DFT results

1. a-SiO₂ (normal density, bond-switching model), one H2 molecule, closest guest–host pair H···O at 2.39 Å, in one cell's bottleneck, bounded by a ring of 7 Si plus 7 O and centred 2.39 Å from the nearest atom of the glass without the guest: PBE0-D3(BJ) on r2SCAN+rVV10 geometries (remark: the same calculation in r2SCAN+rVV10 missed its lab check on average over such films; the glass is a bond-switching model) activation energy for permeation, from the gas phase to the top of the easiest path through the glass 0.15 eV, activation energy for diffusion, from the most stable site to the top of the easiest path through the glass 0.31 eV